Simulation summary

compound; symmetry; system; method; surface energy [J/m2]
tetragonal tantalum beryllium tin arsenide TaBe8Sn7As16(103); I-4, #82; -; r²SCAN; 0.8
tetragonal copper iron selenide Cu4FeSe4(213); I-42m, #121; -; r²SCAN; 0.5
tetragonal CaSO4(110); I41/amd, #141; -; r²SCAN; 0.6
V2Ru; I4/mmm; (110) surface; r²SCAN; 3.1
CaLa4N4; I4/m; (100) surface; r²SCAN; 0.7
tetragonal tantalum sulfide Ta2S(001); P4/nmm, #129; -; r²SCAN+rVV10; 0.4
orthorhombic vanadium gallium germanide V12Ga3Ge(001); Pmmm, #47; -; r²SCAN; 2.2
tetragonal YAgBi2 intermetallic; P4/nmm, #129; (112) surface plane; r²SCAN+rVV10; 0.8
cubic vanadium iridium silicide V6IrSi(211); F4132, #210; -; r²SCAN; 3.0
TaV2C; Cmcm; (130) surface; r²SCAN; 3.1
La5SnSe4; I4/m; (100) surface; r²SCAN+rVV10; 0.9
tetragonal ordered Sr0.8Ca0.2O(001); I4/m, #87; -; r²SCAN+rVV10; 0.8